DFT results

With r²SCAN+rVV10, we obtain for Al$_{2}$BiAs (space group P$\bar{4}$m2, #115) a formation energy of -0.23 eV/atom.

With DFT (r2SCAN), we obtain for Ca$_{6}$Pd$_{5}$ (space group I4/mmm, #139) a volume of 23.4 Å³/atom.